Computed values

amorphous SiO2 with 4.1 OH per 100 Å² of surface, dicarbonyl(methylcyclopentadienyl)(nitrosyl)molybdenum adsorbed on a full inhibitor layer of (dimethylamino)trimethylsilane (bound by SiMe3(NMe2) + H* → SiC3H9* + C2H7N; 2.8 per nm²), 1.45 nm² supercell / HSE06-D3(BJ)//r2SCAN+rVV10 (remark: not checked against measurements; one patch of a glass that a learned potential made; the slab has a lower form) / molecular adsorption energy, E(surface + molecule) − E(surface) − E(molecule): -0.65 eV